Cd5S4Te in I-4m2, (100) surface, 8.5 Å film | TM (remark: doubtful: it includes the strain energy of another functional's geometry) | surface formation energy: 0.39 J/m2